First-principles data

With r2SCAN meta-GGA, we obtain for trigonal Hf₂YN₃ (space group P-3m1) a formation energy per atom of -1.94 eV atom⁻¹.

Calculations on a S vacancy in stannite-type InZn₂CuS₄ (in the growth that favours it most) with r²SCAN with HSE06 band edges (remark: further charges may be stable) yield an E_form (E_F at midgap) of 1.80 eV.

Calculations on the (110) face of orthorhombic indium gallium zinc oxide (space group Cmcm) (top layer ZnGa, then O, from the bulk band edges) with r2SCAN meta-GGA yield an electron affinity of 4.87 eV.

With r2SCAN meta-GGA, we obtain for a dilute solid solution of silicon in hexagonal Cr₂As (space group P-62m) (remark: it replaces As; with a chemical potential of -0.81 eV for the replaced atom) a dissolution energy from the elemental solute of -0.90 eV.

With DD-RSH-CAM, we obtain for a S-on-Cd antisite in orthorhombic ordered Hg₀.₇₅Cd₀.₂₅S (space group Pmn2₁) (remark: further charges may be stable) an E(+4/+3) - E_VBM of 0.20 eV, an E_CBM - E(+4/+3) of 0.92 eV, an E(+3/+2) - E_VBM of 0.22 eV, an E_CBM - E(+3/+2) of 0.90 eV, an E(+2/+1) - E_VBM of 0.46 eV and an E_CBM - E(+2/+1) of 0.66 eV.

Calculations on a substitutional Li impurity at the Sr site in triclinic SrSbS₂F (space group P-1) (site 2i at 0.23 0.48 0.11) with r²SCAN+rVV10 with HSE06 band edges (remark: further charges may be stable) yield a ZPL (e⁻ capture at q = 0) of 1.36 eV, a lattice relaxation energy for electron capture by the 0 charge state of 0.71 eV, a mean phonon energy E_ph for capture of an electron by the 0 charge state of 24 meV, a lower bound on the Huang–Rhys factor S for electron capture in charge state 0 of 29.4, a classical CC-diagram barrier to nonradiative electron trapping by a defect of charge 0 of 0.15 eV and an emission peak energy for radiative electron capture in charge state 0 of 0.65 eV.

With HSE06 hybrid DFT, we obtain for a substitutional C impurity at the O site neighboring a substitutional Zr impurity at the Si site in α-quartz silicon dioxide (remark: the host may rearrange around C_O–Zr_Si(+1)) a binding energy E_b (positive if bound) for C_O (q = +1) + Zr_Si (q = 0) -> (C_O–Zr_Si) (q = +1) of 1.01 eV.

With r²SCAN+U, we obtain for Ca2NiRuO6 (space group C2/m) a J_s of 0.41 T and a spin polarization at the Fermi level of 100 %.

Calculations on the (10-2) surface of angelellite (Fe4O3(AsO4)2) (space group P-1) (ending in O over O) with r²SCAN+U yield a magnetic moment within the atomic spheres of the uppermost Fe atoms of 3.91 μB.

With HSE06 hybrid DFT, we obtain for the (10-1) face of monoclinic WP₃O₉ (space group Cc) (top layer P, then O, from the bulk band edges) an IP of 5.06 eV.

With r²SCAN with HSE06 band edges, we obtain for a substitutional Li impurity at the Sr site in tetragonal double perovskite GaSr₂SbO₆ (in the growth that favours it most) (remark: further charges may be stable) a formation energy at the VBM for charge state +1 of 3.07 eV, a formation energy at the VBM for charge state 0 of 3.07 eV and a formation energy at the VBM for charge state -1 of 3.87 eV.

Calculations on the (100) face of cubic perovskite VSrO₃ (top layer VO₂, then SrO) with r2SCAN meta-GGA yield a work function Φ of 4.46 eV.

With r²SCAN with HSE06 band edges, we obtain for a substitutional Sb impurity at the Ge site in monoclinic HgCu₂GeSe₂S₂ (space group C2) an unpaired-electron count n_unp at a net charge of +1 of 0.00 and an unpaired-electron count n_unp at a net charge of 0 of 1.

Calculations on a substitutional Al impurity at the Hf site neighboring a substitutional Si impurity at the Hf site in ferroelectric orthorhombic hafnia with PBE0 yield a binding energy E_b (positive if bound) for Al_Hf (q = 0) + Si_Hf (q = 0) -> (Al_Hf–Si_Hf) (q = 0) of 0.69 eV, a binding energy E_b (positive if bound) for Al_Hf (q = -1) + Si_Hf (q = 0) -> (Al_Hf–Si_Hf) (q = -1) of 0.72 eV and a binding energy E_b (positive if bound) for Al_Hf (q = -1) + Si_Hf (q = -2) -> (Al_Hf–Si_Hf) (q = -3) of 0.38 eV.

Calculations on the (010) face of orthorhombic WLiSbO₆ (space group Pbcn) (top layer 2 O, then Li) with r2SCAN meta-GGA yield a surface energy σ of 0.33 J m-2.

Calculations on the (110) face of monoclinic AlCuSeS (space group Cc) (top layer Cu, then Se and Cu, from the bulk band edges) with HSE06 hybrid DFT yield an IP of 5.90 eV.

Calculations on In on Cd's site in CsCdP3O9 (space group Pnma) with r²SCAN with HSE06 band edges yield a ZPL energy for hole capture by the -1 charge state of 4.84 eV, a reorganization energy for hole capture by the q = -1 defect of 1.84 eV, a mean phonon energy ħω for hole capture at q = -1 of 54 meV, a classical hole capture barrier (q = -1) of 1.22 eV, a photoluminescence peak energy for radiative recombination of a valence-band hole with the defect in charge state -1 of 3.00 eV and a PL FWHM (300 K, hole capture, initial charge -1) of 0.84 eV.

With r²SCAN+U, we obtain for the (010) face of monoclinic iron(III) metaphosphate (space group Cc) (top layer FeO, then O, from the bulk band edges) an electron affinity of 6.40 eV.

Calculations on the (11-20) surface of SrCoRuO6 (space group P312) (ending in 2 O over O, from the bulk band edges) with r²SCAN+U yield an electron affinity of 5.95 eV.

Calculations on a substitutional P impurity at the N site neighboring a substitutional Sn impurity at the Ga site in hexagonal gallium(III) nitride with HSE06 hybrid DFT yield a binding energy E_b (positive if bound) for Fermi level at the valence band maximum of -0.28 eV, a binding energy E_b (positive if bound) for Fermi level in the middle of the gap of -0.12 eV, a binding energy E_b (positive if bound) for Fermi level at the conduction band minimum of -0.12 eV and a binding energy E_b (positive if bound) for neutral pair from neutral constituents of -0.12 eV.

Calculations on a substitutional Mg impurity at the Sc site in wolframite-type scandium niobate (space group P2/c) with DD-RSH-CAM (remark: further charges may be stable) yield a ZPL (e⁻ capture at q = 0) of 4.45 eV, a lattice relaxation energy for electron capture by the 0 charge state of 1.68 eV, a mean phonon energy E_ph for capture of an electron by the 0 charge state of 56 meV, a lower bound on the Huang–Rhys factor S for electron capture in charge state 0 of 30.0, a classical CC-diagram barrier to nonradiative electron trapping by a defect of charge 0 of 1.13 eV and an emission peak energy for radiative electron capture in charge state 0 of 2.76 eV.

Calculations on orthorhombic barium metaniobate (space group C222₁) with r2SCAN meta-GGA yield a formation energy per atom of -3.11 eV atom⁻¹.

With r2SCAN meta-GGA, we obtain for the (100) face of orthorhombic Rh₂Y₃Si₃ (space group Cmcm) (top layer Rh2Y3Si3, then Rh2Y3Si3) a surface energy σ of 1.81 J m-2.

Calculations on the (10-14) surface of MgCdTe2 (space group R3m) (ending in half a plane of MgCd over 2 Te, from the bulk band edges) with r²SCAN+rVV10 yield an electron affinity of 4.24 eV.